Computed values

[r²SCAN+rVV10] clean AlN(10-10), C atom (in C6O5W; bonded to W, and to N of the surface) of reacted W(CO)6 (split into C6O5W (on Al and N) and O (on Al)), adsorption density 1.08 nm⁻² (remark: other products may be lower): C–W bond length = 2.11 Å, adsorbate–surface C–N bond length = 1.18 Å, perpendicular height above the outermost heavy atom of the adsorbate-free substrate = 2.3 Å